HSE06 hybrid DFT predicts that NaPS3 (Cc) has a formation energy of -0.64 eV/atom.
r2SCAN meta-GGA predicts that GaNi2Y (P6_3/mmc) has a formation energy of -0.55 eV/atom.
GGA-PBEsol gives Cs2TiS3 (Cmcm) a formation energy of -1.44 eV/atom.
r2SCAN+rVV10 predicts that Br2Gd2P (P-3m1) has a formation energy of -1.99 eV/atom.
r2SCAN+rVV10 predicts that copper(I) tetrathiophosphate (I-42m) has a formation energy of -0.37 eV/atom.
r2SCAN meta-GGA gives SrPa2O6 (I4/mmm) a formation energy of -3.82 eV/atom.
r2SCAN+U predicts that Li2TiVO4 (P2/m) has a formation energy of -2.69 eV/atom.
r2SCAN+D4 gives AsBrHg3Se4 (P6_3mc) a formation energy of -0.30 eV/atom.
r2SCAN+rVV10 predicts that Cs2NaTaTe4 (I-4) has a formation energy of -0.88 eV/atom.
r2SCAN meta-GGA predicts that GeMgRh (P4/nmm) has a formation energy of -0.57 eV/atom.
r2SCAN+U predicts that Ti2V7O11 (P1) has a formation energy of -2.48 eV/atom.
r2SCAN meta-GGA gives Mg17Sr2 (R-3m) a formation energy of -0.05 eV/atom.
r2SCAN meta-GGA predicts that B3Be (Ima2) has a formation energy of 0.17 eV/atom.
r2SCAN meta-GGA gives LaO6SbSr2 (P2_1/c) a formation energy of -2.85 eV/atom.
r2SCAN meta-GGA gives Ba2NiO6U (Fm-3m) a formation energy of -2.95 eV/atom.
GGA-PBE gives antimony sesquioxide (Imm2) a formation energy of -1.28 eV/atom. As measured, Sb4O6 (cubic, Fd-3m) has a formation enthalpy of -1440.6 kJ/mol (298 K).
GGA-PBE gives Co7Pt (P-6m2) a formation energy of -0.03 eV/atom.
r2SCAN+rVV10 predicts that ordered PbBr1.25Cl0.75 (Pm) has a formation energy of -1.22 eV/atom.
r2SCAN meta-GGA gives Ti3NbO8 (P2/m) a formation energy of -3.18 eV/atom.
r2SCAN+rVV10 gives CFLaN2 (Cmcm) a formation energy of -1.94 eV/atom.
r2SCAN meta-GGA predicts that Mn4Sb3Sn (P-6m2) has a formation energy of -0.18 eV/atom.
r2SCAN+U predicts that CoF6NaNi (Cm) has a formation energy of -2.39 eV/atom.
r2SCAN meta-GGA gives Na2GeTeO6 (P21/c) a formation energy of -1.57 eV/atom.
r2SCAN+D4 gives CuAu3I4 (C2/m) a formation energy of -0.06 eV/atom.
r2SCAN+rVV10 gives CsLuO2 (P6_3/mmc) a formation energy of -2.95 eV/atom.
r2SCAN+rVV10 gives S4SnTe (P-3m1) a formation energy of -0.21 eV/atom.
r2SCAN meta-GGA gives F6Rb2Th (P-62m) a formation energy of -3.89 eV/atom.
r2SCAN meta-GGA predicts that NO3Y3 (Pm-3m) has a formation energy of -3.03 eV/atom.
HSE06 hybrid DFT predicts that CdO2Sr (I4_1/amd) has a formation energy of -1.90 eV/atom.
r2SCAN meta-GGA predicts that BEu2IN2 (C2/m) has a formation energy of -1.45 eV/atom.
r2SCAN+rVV10 gives BrCl3Te2Th2 (Cm) a formation energy of -2.00 eV/atom.
r2SCAN meta-GGA gives Al4Re3Ta (P4mm) a formation energy of -0.36 eV/atom.